Simulation summary

Crystal, Symmetry, System, Theory, Result
MnFe2Ni3 intermetallic, Pmmm, -, PBEsol, lattice constant a 2.456 Å; lattice constant b 3.554 Å; lattice constant c 7.390 Å; density 8.822 g/cm³; mean distance to the nearest neighbour 2.453 Å
Cu2MnGaTe4 (copper manganese gallium telluride), I-4, (001) plane strained biaxially by -0.8%, PBEsol, strain normal to the (001) plane 1.129 %
Si5GeSb8, Pm, -, PBEsol, density of states within about 0.4 eV of the Fermi level 0.320 states/eV per atom
MnFePtNi9, P4mm, +2% biaxial strain in the (110) plane, SevenNet-0 (machine-learned potential), volume 11.7 Å³/atom